Computed values

Task: estimate the TASK result for interstitial O atom in the vicinity of the a-HfO2/a-SiO2 interface (host a-HfO2, depth from interface 1: 6.0 Å, bonded neighbors: 2 O at q = +2, 3 Hf at q = -2) (remark: one site in one model; a metastable level in HSE06; includes a wider rearrangement of the stack; the defect moves or rebonds away from this site; not converged with the cell's size; its depth differs with its charge; the same calculation in HSE06 missed its lab check).
Answer: transition level above valence band of amorphous HfO2 (+1/-2) 0.76 eV, transition level above valence band of amorphous HfO2 (0/-1) 1.01 eV and transition level above valence band of amorphous HfO2 (-1/-2) 0.50 eV